First-principles data

Within r²SCAN, Hf₂GaC (R3̄m) (under uniaxial strain of -0.75% in the [112̄0] direction) is found to have a V/N of 16 Å3/atom. CsRbSbF₅ (Amm2) (+1.6% equibiaxial strain in (100)) was studied in HSE06+BSE, where its lowest direct exciton binding energy equals 1.587 eV, its energy of the first bright exciton equals 4.564 eV and its index of refraction n at a wavelength of 589 nm accounting for electron-hole attraction equals 1.655. half-Heusler HfPtGe (F-43m) was studied in GGA-PBEsol, where its bulk modulus B0 equals 166 GPa. Within DFT-LDA, ordered Hf₀.₅Ti₁.₅P (I4mm) is found to have a density of states within about 0.2 eV of the Fermi energy of 0.572 states/eV per atom. Within GGA-PBEsol, Cd2MnS3 (P63mc) (on the lattice of Cd2ZnS3) is found to have a lowest zone-center optical phonon frequency (negative if imaginary) of 23.65 1/cm. Within B3LYP, ordered Sc₀.₅Al₀.₅N (P4̄m2) (at 4.5 GPa) is found to have a theoretical minimum direct band gap of 4.729 eV. RuPtNiAl3 (P4mm) was studied in GGA-PBEsol, where its single-crystal elastic constant C33 equals 352.3 GPa, its single-crystal elastic constant C44 equals 106.3 GPa, its isotropically averaged Drude plasma energy equals 5.220 eV, its basal-plane Drude plasma energy ħω_p equals 5.896 eV, its Drude plasma energy ħω_p along the c axis equals 3.495 eV and its orientation-averaged ρλ product equals 13.00 10⁻¹⁶ Ω m². Co₃In₂B₂ (Cmmm) was studied in HSEsol, where its density of states within about 0.2 eV of the Fermi energy equals 0.102 states/eV per atom, its spin polarization near EF equals 13.53 % and its largest local spin magnetic moment μ_spin equals 1.361 μB. Within HSE, Ir₂RhCu (Pmm2) is found to have a density of states within about 0.2 eV of the Fermi energy of 0.678 states/eV per atom and an average Fermi velocity of 4.966 10⁵ m/s. LaCu₂Si₃ (P6/mmm) was studied in r²SCAN, where its density of states within about 0.2 eV of the Fermi energy equals 0.284 states/eV per atom, its Voigt–Reuss–Hill shear modulus equals 45.04 GPa, its isotropic Young's modulus in the Voigt–Reuss–Hill (VRH) scheme equals 119.2 GPa, its single-crystal elastic constant C11 equals 158.4 GPa, its single-crystal elastic constant C12 equals 93.43 GPa and its single-crystal elastic constant C13 equals 72.82 GPa. ordered YP₀.₂₅Sb₀.₇₅ (Cmmm) was studied in r²SCAN, where its formation energy equals -1.5 eV per atom. Within rVV10, SnGeBi₂Te₅ (R3m) (remark: without LO-TO splitting) is found to have a highest-frequency Γ mode without LO–TO splitting of 161 1/cm.